ordered Hf₀.₅Zr₀.₅O₂ in Pc, No. 7, F–Al complex (F_O–Al_Zr), polar orthorhombic phase, Hf and Zr in alternate (001) planes, charge -1, spin 1/2, on the O site with 1 Hf and 2 Zr at a mean 2.11 Å, about C1 symmetry, nucleus: Hf with 7 O at 2.06 to 2.28 Å, 3.57 Å from the atom with the most spin | PBEsol on HSE06 geometries (remark: hardly checked against measurements for such a metal; the isotropic part lacks core polarization) | ¹⁷⁷Hf Fermi contact hyperfine interaction 5.46 MHz | dipolar ¹⁷⁷Hf hyperfine coupling constant T (A∥ = a_iso + 2T) 0.43 MHz
barium- and tantalum-codoped HfO₂, space group Pbcn (No. 60), cation-site fractions 3.12% Ba and 6.25% Ta, relaxed lattice parameters and positions (zero stress), one Hf₂₉Ta₂BaO₆₄ SQS, no configurational averaging | HSE06 on r²SCAN+rVV10 geometries (remark: not checked against measurements) | energy relative to the polar orthorhombic Pca2_1 phase -19.7 meV per formula unit